Calculated properties

When trigonal CGa₂S (P3m1) (biaxially strained by +3.6% in the (101̄0) plane, cell otherwise fixed) is calculated with PET-MAD-S 1.6 (machine-learned potential), the energy difference ΔE with respect to the unstrained lattice is 25.19 meV atom⁻¹ and the mean in-plane normal stress in the tension-positive convention is 6.216 GPa.

When C40 TaSi2 (P6422) (-1.5% biaxial strain in the (11-20) plane) is calculated with DFT (LDA), the average DOS within approximately ±0.2 eV of the Fermi level is 0.324 states/eV per atom.